Relaxed structures from a DFT study of a free-standing (101) film of 8 cation layers cut from polar orthorhombic (Pca21) ZrO2; polar axis c, at +1.5% biaxial strain, bare

They can include metastable forms, forms that only their symmetry keeps from distorting, and reference structures, such as a clean host or a free molecule. Many lattices were held, and may come from another functional. Learned potentials proposed many of the starting structures, and made any amorphous part.

A film (32 O and 16 Zr atoms), relaxed in r2SCAN+rVV10:
48
Lattice="5.1382 0 0 0 7.4352 0 0 0 27.4" pbc="T T F"
O 4.858 2.889 7.021
O 2.503 5.933 7.188
O 2.287 2.041 7.338
Zr 1.445 0.174 7.556
Zr 1.131 4.14 7.554
O 0.042 5.934 7.561
Zr 3.833 2.265 8.716
O 0.143 0.82 8.945
O 2.619 4.093 8.988
Zr 3.797 5.807 9.057
O 2.654 0.146 9.188
O 0.06 3.925 9.339
O 5.035 6.307 10.638
O 2.914 2.263 10.694
Zr 1.323 0.316 10.937
Zr 1.546 3.814 10.966
O 2.564 5.666 11.027
O 0.388 2.051 11.328
O 2.668 0.414 12.498
O 0.197 4.321 12.456
Zr 4.006 5.853 12.57
Zr 3.949 2.033 12.69
O 2.715 3.711 12.84
O 0.088 0.081 12.879
O 2.716 5.959 14.215
O 0.117 2.384 14.316
Zr 1.446 0.189 14.496
Zr 1.401 3.971 14.474
O 0.173 5.627 14.624
O 2.735 1.773 14.673
O 2.852 4.023 15.928
O 5.115 0.398 15.996
Zr 3.932 5.714 16.09
Zr 4.06 2.216 16.261
O 2.427 7.131 16.413
O 0.195 3.831 16.551
O 2.56 2.084 17.81
Zr 1.203 0.046 17.966
O 4.695 6.185 17.979
O 5.094 1.762 18.22
O 2.091 5.41 18.471
Zr 1.135 3.62 18.568
O 2.321 0.182 19.618
Zr 3.586 1.812 19.68
O 4.587 3.988 19.693
Zr 3.706 5.917 19.689
O 2.108 3.037 20.218
O 4.645 0.071 20.379

A film (32 O and 16 Zr atoms), relaxed in r2SCAN+rVV10:
48
Lattice="5.1382 0 0 0 7.4352 0 0 0 27.5" pbc="T T F"
O 2.133 1.886 7.004
O 1.698 5.685 7.048
O 4.553 3.033 7.073
Zr 1.184 0.175 7.504
Zr 1.153 3.748 7.501
O 4.366 7.271 7.655
Zr 3.692 1.908 8.614
O 2.735 3.84 8.894
Zr 3.725 5.778 9.049
O 2.378 0.053 9.113
O 0.504 1.678 9.085
O 0.234 4.485 9.254
O 4.817 6.777 10.456
O 2.929 2.066 10.65
Zr 1.585 3.792 10.801
O 2.62 5.618 10.801
Zr 1.266 0.512 10.926
O 0.46 2.256 11.616
O 0.466 4.756 12.319
Zr 3.949 5.876 12.437
O 2.593 0.259 12.485
O 2.854 3.795 12.605
Zr 3.854 1.954 12.737
O 5.138 0.132 12.928
Zr 1.448 3.944 14.237
O 2.868 5.835 14.194
O 4.92 2.762 14.308
Zr 1.497 0 14.444
O 2.481 1.9 14.456
O 0.354 5.597 14.883
O 0.148 0.594 15.867
O 2.537 4.041 15.991
Zr 3.856 2.101 16.239
Zr 3.882 5.593 16.204
O 2.689 7.383 16.249
O 4.926 3.724 16.843
O 2.274 2.129 17.702
Zr 1.219 0.197 17.785
O 5.086 6.01 17.908
O 2.565 5.662 18.121
O 4.681 1.434 18.15
Zr 1.393 3.98 18.203
O 1.766 0.546 19.638
Zr 3.405 1.596 19.674
Zr 3.975 5.494 19.666
O 2.917 3.609 19.819
O 0.351 4.25 19.838
O 4.145 7.268 20.496

A film (32 O and 16 Zr atoms), relaxed in r2SCAN+rVV10:
48
Lattice="5.1382 0 0 0 7.4352 0 0 0 27.5" pbc="T T F"
O 0.055 2.192 7
O 2.748 5.385 7
O 2.53 2.299 7.204
Zr 1.26 0.589 7.454
Zr 1.38 4.053 7.465
O 0.294 6.116 7.544
O 2.948 0.212 8.635
Zr 3.873 2.2 8.75
Zr 3.829 5.777 8.792
O 0.084 3.912 9.143
O 2.668 4 9.078
O 0.472 1.022 9.172
O 4.899 6.393 10.511
O 2.829 2.028 10.65
O 2.433 5.791 10.83
Zr 1.525 3.779 10.893
Zr 1.264 0.273 11
O 0.362 2.155 11.451
O 0.387 4.598 12.419
Zr 3.915 5.841 12.36
O 2.667 0.293 12.545
O 2.832 3.774 12.618
Zr 3.892 1.954 12.716
O 0.093 0.051 12.851
O 2.889 5.856 14.19
O 5.057 2.621 14.277
Zr 1.472 3.941 14.338
Zr 1.539 0.029 14.479
O 2.597 1.849 14.554
O 0.402 5.623 14.862
O 0.133 0.548 15.929
O 2.759 3.984 15.917
Zr 3.96 5.586 16.13
Zr 3.999 2.182 16.259
O 2.608 7.216 16.335
O 0.022 3.804 16.692
Zr 1.263 0.087 17.849
O 2.522 2.066 17.798
O 4.731 6.268 17.97
O 5.071 1.721 18.259
O 2.158 5.387 18.332
Zr 1.124 3.622 18.569
O 2.276 0.161 19.561
Zr 3.566 1.767 19.703
O 4.617 4.035 19.707
Zr 3.705 5.918 19.662
O 2.13 3.053 20.21
O 4.526 0.063 20.5

A film (32 O and 16 Zr atoms), relaxed in r2SCAN+rVV10:
48
Lattice="5.1382 0 0 0 7.4352 0 0 0 27.3" pbc="T T F"
O 4.831 2.875 6.978
O 2.473 5.924 7.141
O 2.256 2.029 7.303
Zr 1.411 0.16 7.511
Zr 1.106 4.127 7.51
O 0.011 5.914 7.511
Zr 3.807 2.254 8.672
O 0.093 0.785 8.892
O 2.594 4.088 8.945
Zr 3.774 5.801 9.014
O 2.613 0.125 9.148
O 0.035 3.909 9.294
O 2.886 2.251 10.648
O 5.012 6.284 10.601
Zr 1.301 0.294 10.897
Zr 1.518 3.801 10.924
O 2.537 5.649 10.995
O 0.359 2.027 11.271
O 0.148 4.284 12.407
O 2.645 0.402 12.456
Zr 3.983 5.838 12.532
Zr 3.929 2.023 12.64
O 0.066 0.065 12.838
O 2.673 3.683 12.801
O 2.69 5.939 14.173
O 0.085 2.362 14.277
Zr 1.375 3.945 14.44
Zr 1.42 0.168 14.458
O 2.701 1.753 14.642
O 0.145 5.602 14.571
O 2.825 4.002 15.892
O 5.083 0.369 15.953
Zr 3.909 5.693 16.044
Zr 4.034 2.192 16.219
O 2.394 7.098 16.377
O 0.172 3.807 16.507
O 2.54 2.056 17.77
Zr 1.175 0.012 17.934
O 4.668 6.153 17.934
O 5.073 1.734 18.175
O 2.062 5.381 18.442
Zr 1.116 3.587 18.527
O 2.304 0.152 19.58
Zr 3.566 1.781 19.635
Zr 3.686 5.883 19.647
O 4.567 3.957 19.65
O 2.088 3.005 20.176
O 4.636 0.038 20.322
